Task: estimate the one-shot HSE06 on r²SCAN+rVV10 orbitals and geometries result for a free-standing (101) film of 6 cation layers cut from tetragonal (P42/nmc) HfO2 (indexed on a 3.6 × 3.6 × 5.2 Å cell, bare, doped with 1 Ba for Hf and 1 O vacancy per 45 Å² cell, dopants in the middle layers) (remark: not checked against measurements; includes the doped film's leaving its phase).
Answer: solution energy (taking up rock-salt BaO and giving off monoclinic HfO2) -0.219 eV per Ba

Q: What does PBEsol ΔSCF on r²SCAN+rVV10 geometries give for β-Si3N4(0001) with 6.0 Cl and 6.0 NH per nm² (remark: its lab check passed, but had no case like this)?
A: The Si 2p3/2 core-level binding energy of an interior atom about 5 Å below the surface (relative to vacuum, calibrated against one experimental peak) is 106.73 eV and the N 1s core-level binding energy of an interior atom about 5 Å below the surface (relative to vacuum, calibrated against one experimental peak) is 402.73 eV.

Q: What does r²SCAN-D4//ωB97X-D3(BJ) give for the gas-phase silylation Cu(acac)2 + SiH4 → Cu(SiH3)(acac) + Hacac (Hacac: acetylacetone (enol), acac: acetylacetonate) (remark: not checked against measurements)?
A: The heat of reaction ΔH at 298 K is 120.4 kJ mol⁻¹.

Task: estimate the RPBE ΔSCF on r²SCAN+rVV10 geometries result for a C atom (in C4H10AlO; bonded to 3 H and Al) of reacted AlMe2(OiPr) (split into C4H10AlO (on Ni and Si) and CH3 (on Si)) on clean NiSi(010) surface (indexed in Pnma with b as the shortest axis) (surface concentration Γ = 0.44 nm⁻²) (remark: its lab check passed, but had no case like this; the thin slab distorts; the surface is metastable, as it has a lower form; other products may be lower).
Answer: Fermi-referenced C 1s XPS binding energy calibrated to a single measured peak 283.41 eV

Task: estimate the r²SCAN+rVV10 result for the reaction O-[C4H12NSi]* + HfCp2Cl2 → O-Hf(C5H5)2Cl* + [C4H12NSi]Cl (HfCp2Cl2 = dichlorobis(cyclopentadienyl)hafnium) at a full inhibitor layer of bis(dimethylamino)dimethylsilane (bound by SiMe2(NMe2)2 + H* → SiC4H12N* + C2H7N; 2.1 per nm²), less one molecule per cell, on amorphous SiO₂ with 4.1 OH per 100 Å² of surface (lateral cell area: 1.45 nm²) (remark: a spectator ligand has slipped on or left its metal; one patch of a glass that a learned potential made; the reference layer relaxed to a lower form; the slab has a lower form).
Answer: d_TS(Si–Cl), reacting atoms 2.43 Å, d_TS(Hf–O), reacting atoms 2.31 Å, d_TS(Si–O), reacting atoms 2.14 Å and d_TS(Hf–Cl), reacting atoms 2.64 Å

Q: What does rev-vdW-DF2 give for cyclo[C(CHCH3)CHCH(O)CHCH] adsorbed on Ru(10-11)?
A: The d(C_ads–Ru_surf), shortest is 2.14 Å, the d(O_ads–Ru_surf), shortest is 2.08 Å, the longest carbon-carbon bond length in the adsorbate is 1.53 Å, the adsorbate C–H bond length is 1.14 Å and the adsorbate C–O bond length is 1.45 Å.

Task: estimate the r²SCAN ΔSCF on r²SCAN+rVV10 geometries result for a C atom (in C7H6O; bonded to 3 C) of reacted benzaldehyde (inserted into a surface Si-Si bond) on Si(100)-(2×1), with one OH and one H on each dimer, and every OH on the same side of the row (coverage 0.85 per nm²) (remark: its lab check passed, but had no case like this; other products may be lower).
Answer: E_B(C 1s) (adsorbate-free surface E_vac = 0, calibrated to one experimental line) 289.09 eV

Task: estimate the binary-encounter-Bethe (BEB) theory on Hartree-Fock orbitals with an ωB97M-V threshold result for gaseous HfH3 (name: hafnium trihydride) (remark: not checked against measurements; Hartree-Fock's electronic state may differ from DFT's).
Answer: total electron-impact ionization cross section at 8 eV 0.0390 Å², total electron-impact ionization cross section at 10 eV 0.318 Å², total electron-impact ionization cross section at 12 eV 0.808 Å², total electron-impact ionization cross section at 15 eV 2.17 Å², total electron-impact ionization cross section at 20 eV 3.98 Å² and total electron-impact ionization cross section at 30 eV 5.81 Å²